Computed values

Task: estimate the HSE06 result for a P vacancy with added H near the interface of pseudomorphic In0.5Ga0.5As on InP(001) (2.3 Å into the InP from interface 1) (remark: one site in one model; this method missed its lab check).
Answer: isotropic hyperfine coupling constant A_iso of the 115In nucleus with the most spin density, charge state +1 2734.2 MHz

Q: What does LDA give for In-doped polar orthorhombic ZrO2 (Pca2₁) with In on 6.25% of cation sites and charge-compensating vacancies on 1.56% of O sites ((001) thin film, in-plane biaxial strain 0%, one Zr30In2O63 quasirandom supercell, homogeneous ferroelectric switching with the path passing through the tetragonal polymorph) (remark: not checked against measurements)?
A: The energy barrier for polarization reversal is 29.0 meV per formula unit, the energy of the switched state referenced to the as-built state, dopants staying on the same sites is 1.3 meV per formula unit and the half the switched polarization along c is 51.9 μC/cm2.

Task: estimate the RPBE on rescaled r²SCAN geometries result for an interstitial chlorine atom in CNTi2 (space group I41/amd, no. 141) (lowest-energy site, Cl referenced to HCl with H2 as by-product) (remark: not checked against measurements; the lowest interstitial has a host atom off its site, which may take a high barrier to reach; in the undisturbed crystal it would dissolve less, bind to vacancies much more strongly and perhaps move faster; the small cell strains the interstitial, raising its energy).
Answer: solution energy without ZPE correction 7.33 eV and energy of dissolution (r2SCAN ZPVE included) 7.34 eV

Task: estimate the r²SCAN+rVV10//rev-vdW-DF2 result for the reaction Al(CH3)(Cp)* → Al(CH3)* + (Cp)* on Al-terminated NiAl(100) (remark: this method puts whole depositions too far uphill; an adsorbate's ring lies on the surface, and has nearly left its metal).
Answer: reaction energy with each species adsorbed separately -1.31 eV

Task: estimate the HSE06 result for interstitial Ga atom in the vicinity of the a-HfO2/a-InGaZn4O7 interface (within amorphous HfO2, 0.1 Å off interface 2, attached to 5 O in charge state q = +3, to 5 O in charge state q = +1) (remark: one site in one model; one charge is only metastable; this method missed its lab check).
Answer: trap energy ET − EV for the +3/+2 transition, with respect to the a-InGaZn4O7 valence band 4.12 eV, E_CBM(a-InGaZn4O7) − ε(+3/+2) -1.65 eV, trap energy ET − EV for the +3/+2 transition, with respect to the a-HfO2 valence band 4.14 eV, E_CBM(a-HfO2) − ε(+3/+2) 1.42 eV, trap energy ET − EV for the +3/+1 transition, with respect to the a-InGaZn4O7 valence band 3.12 eV and E_CBM(a-InGaZn4O7) − ε(+3/+1) -0.64 eV

Task: estimate the r²SCAN+rVV10 result for one triplet O2 molecule in TiSi2O6 (amorphous) (at one cell's bottleneck, in a ring of 3 Ti, 4 Si and 7 O atoms, centred 2.33 Å from the nearest atom of the undisturbed glass, closest contact O to O 2.46 Å, at the transition state) (remark: a learned potential made the glass; the search can miss sites where the gas takes an electron or reacts).
Answer: highest harmonic frequency of the guest (host atoms fixed) 1610 1/cm, 2nd largest harmonic wavenumber of the guest species with the host immobilized 290 1/cm, 3rd highest guest harmonic frequency in the frozen-host approximation 230 1/cm, harmonic wavenumber ν̃ of the 4th highest guest mode in a rigid glass matrix 210 1/cm and harmonic wavenumber ν̃ of the 5th highest guest mode in a rigid glass matrix 160 1/cm

Task: estimate the r²SCAN+rVV10 result for a bilayer of BiTeBr (Te-Bi-Br from the bottom) with its upper layer shifted 7/12 of the cell's long diagonal from AbC CaB stacking (site labels read bottom to top with capitals for anions, AbC AbC stacking at 1/3) (remark: not checked against measurements).
Answer: ΔE_stack vs. AbC AbC 14.64 meV per unit cell, interlayer spacing d (between the facing atomic planes) 3.276 Å and potential step (top vacuum minus bottom vacuum) -1577.0 mV

Q: What does HSE06 on r²SCAN geometries give for SrTiO3 in the cubic Pm-3m structure with 2.08% of the O atoms replaced by F (1.0×10²¹ cm⁻³) (periodic dopants in charge state q = 0, undoped lattice parameters from r2SCAN, w/o SOC) (remark: this method missed its lab check; forms that distort the whole host were lower)?
A: The calculated dopant-induced band-gap change ΔEg between host-derived band edges is 0.109 eV.